Computed values

- Cd4ZnSSe4 [R3m]: PET-MAD-S 1.6 (machine-learned potential) lowest optical phonon at the zone centre (negative if imaginary) 25.32 cm⁻¹